Calculated properties

## Mg2ZnO3 (Immm)
PBEsol+D3(BJ) results
remark: doubtful: it includes the strain energy of another functional's geometry
ΔH$_{f}$: -2.50 eV per atom

## RbInBr4 (P21/c), (010) surface, 7.2 Å film
DFT (PBEsol) results
ionization potential: 6.48 eV

## WIn$_{2}$O$_{6}$ (P4$_{2}$/mnm, #136), (001)-oriented surface, 14.5 Å thin film
DFT (r2SCAN) results
electron affinity χ: 3.11 eV

## γ-In$_{2}$Se$_{3}$ (P6$_{1}$, #169), neutral interstitial Cu atom, 30-atom supercell, Se-rich conditions
DFT-LDA results
remark: doubtful: it includes the strain energy of another functional's geometry
defect formation enthalpy ΔH$_{f}$: 0.38 eV

## Cd3HgSTe2Se (Cm)
DFT (r2SCAN) results
V/N: 31.1 A^3/atom

## Al$_{3}$PSb$_{2}$ (Imm2, #44), Si substitutional on Al (next to 2 P and 2 Sb), Si doping level: 6.67%
DFT (PBEsol) results
lattice parameter along the a axis: 4.250 Å
unit-cell edge length b: 12.53 Å
unit-cell parameter c: 5.835 Å
⟨d$_{NN}$⟩ (dopant site, 4-fold coordination): 2.510 Å
ΔV/V (per-atom volumes): -0.443 %

## AlGaInN$_{3}$ (Cm, #8), (010)-oriented surface, 4.9 Å thin film
DFT-LDA results
electron affinity χ: 4.48 eV

## HfNbCN (P-6m2), neutral Hf vacancy, 32-atom cell, from the pure elements
PET-OMat-S (machine-learned potential) results
defect formation enthalpy ΔH$_{f}$: 4.66 eV

## GaInNAs (R3m, #160)
DFT (PBEsol) results
lattice parameter along the a axis: 3.754 Å
unit-cell parameter c: 18.51 Å

## Ge$_{2}$Si$_{5}$C (I-4, #82), (100)-oriented surface, 5.3 Å thin film
DFT (PBE) results
ionization potential: 4.87 eV

## Si$_{2}$CGe (R3m, #160), neutral Si antisite on the C site (next to 3 Ge and 1 Si), 32-site supercell
PBE+D3 results
density of states N(E) averaged over approximately E$_{F}$ ± 0.4 eV: 0.150 states/eV per atom

## Ga$_{3}$AsSb$_{2}$ (P3m1, #156), (11-20)-oriented surface, 6.3 Å thin film
DFT (PBEsol) results
electron affinity χ: 4.74 eV